Sr_{Ba} in ZrHfBa2O6 [Fm-3m, #225] (1 in 8) was studied in PBE0@PBE, where its calculated width of the largest electronic gap close to EF equals 5.899 eV and its calculated HOMO-LUMO gap equals 5.899 eV.
Within PBEsol, neutral Vac_{Ir} (next to 2 Mg and 10 Zn) in Zn6Ir3Mg2 [C2/m, #12] (33-atom cell) is found to have a N(E) within ~0.4 eV of EF of 0.392 states/eV per atom.
HgInAu4Ag2Mg4 [P2/m, #10] was studied in PBEsol, where its formation energy from the elements equals -0.4 eV atom⁻¹.
MoW6Ta [P4/mmm, #123] was studied in LDA, where its N(E) within ~0.4 eV of EF equals 0.433 states/eV per atom.